1. initially unpassivated tungsten (110) surface with oxygen adsorbed to an areal density of 1.2 atoms/nm², in-plane supercell area: 0.85 nm2: r2SCAN+rVV10 (remark: from a provisional projection) mean ICOHP of the intact back bonds to W before the modification (surface W bonded to 1 O of the added atoms) -2.60 eV, mean ICOHP of the intact back bonds to W after the modification (surface W bonded to 1 O of the added atoms) -2.33 eV